Simulation summary

BeLa$_{2}$As$_{2}$Te in No. 187; SevenNet-l3i5 (machine-learned potential); formation energy: -0.95 eV per atom
ordered LiBr$_{0.5}$Cl$_{0.5}$ in No. 227; PBEsol+D3 (remark: doubtful: it includes the strain energy of another functional's geometry); formation energy: -1.88 eV per atom
ordered ZnS$_{0.5}$Se$_{0.5}$ in No. 156; GGA-PBE (remark: doubtful: it includes the strain energy of another functional's geometry); formation energy: -0.74 eV per atom
CdSnAl4O8 in F-43m; SevenNet-l3i5 (machine-learned potential); formation energy: -2.34 eV per atom
AgCd$_{2}$CCl in No. 123; WC (remark: doubtful: it includes the strain energy of another functional's geometry); formation energy: 0.31 eV per atom
BiSbSe$_{4}$ in No. 187; PBE+D3(BJ) (remark: doubtful: it includes the strain energy of another functional's geometry); formation energy: -0.01 eV per atom
LuVS$_{4}$ in No. 141; GGA-PBEsol; formation energy: -1.17 eV per atom
InGa3As4 in Amm2; SevenNet-0 (machine-learned potential); formation energy: -0.30 eV per atom
AgAuSn6Bi2 in P2; GGA-PBEsol; formation energy: -0.04 eV per atom
ReRu in No. 164; GGA-PBEsol; formation energy: -0.03 eV per atom
ordered Mg$_{0.5}$Zn$_{0.5}$Se in No. 156; PET-OMAD-S+D3(BJ) (machine-learned potential); formation energy: -0.87 eV per atom
TlMnNiF$_{6}$ in No. 74; PBE+U; formation energy: -2.50 eV per atom
ScY$_{3}$O$_{6}$ in No. 146; LDA (remark: doubtful: it includes the strain energy of another functional's geometry); formation energy: -4.01 eV per atom
B2 NiAl in Pm-3m; GGA-PBE; formation energy: -0.64 eV per atom [lab value: formation enthalpy -117.6 kJ/mol (298 K)]
SbNbTe$_{4}$ in No. 65; PET-OMAD-S (machine-learned potential); formation energy: 0.04 eV per atom
ordered Hf$_{0.5}$Zr$_{0.5}$S$_{2}$ in No. 115; r²SCAN (remark: doubtful: it includes the strain energy of another functional's geometry); formation energy: -1.55 eV per atom
MgHg2ZnSe4 in C2; GGA-PBE (remark: doubtful: it includes the strain energy of another functional's geometry); formation energy: -0.59 eV per atom
YSi2NbO8 in I-4; GGA-PBEsol; formation energy: -2.92 eV per atom
ordered MoS$_{0.5}$SeTe$_{0.5}$ in No. 6; r2SCAN+D3(BJ); formation energy: -0.69 eV per atom
HfZr$_{2}$SiO$_{8}$ in No. 6; MACE-MPA-0 (machine-learned potential); formation energy: -3.25 eV per atom
rhombohedral bismuth triiodide; r2SCAN+rVV10 (remark: doubtful: it includes the strain energy of another functional's geometry); formation energy: -0.80 eV per atom [lab value: formation enthalpy -0.3905 eV/atom (298 K)]
ordered Sn$_{0.625}$Ge$_{0.375}$ in No. 8, ordering with Cm symmetry, 38% of pairs unlike; r2SCAN+D3(BJ) (remark: doubtful: it includes the strain energy of another functional's geometry); formation energy: 0.09 eV per atom
ordered In$_{0.5}$Ga$_{1.5}$TlP$_{3}$ in No. 115; GGA-PBEsol; formation energy: -0.13 eV per atom
Sr$_{2}$TiNbO$_{6}$ in No. 123; r²SCAN; formation energy: -3.34 eV per atom